Calculated properties

Calculations on Zr3TiN4 (space group Pm-3m) with r²SCAN, from the Fermi surface yield a mean free-carrier plasma frequency ω_pl of 5.95 eV.
With Slack's formula on r²SCAN+U's elastic constants, we obtain for Tl2TiO3 (space group Pnma) a phonon thermal conductivity at T = 300 K (Slack model) of 0.7 W m-1 K-1.
Calculations on Au5 Ca4 Ge3 (space group Cm) with r²SCAN yield a second-highest principal plasma energy divided by the highest of 0.56, an integrated solar absorptance A_sol of an optically flat surface of 46 %, a visible light transmittance of a film 10 nm thick of 28 %, a −Re(ε)/Im(ε) at a wavelength of 633 nm of 0.10, a R(633 nm) of 53 % and a 633 nm reflectivity contrast between light polarizations of 16 points.
Calculations on Na2 O11 Ta4 (space group R-3c) with r²SCANh, of the electrons alone, at long wavelengths yield a birefringence δ of 0.061 and a real part of the refractive index of 2.122.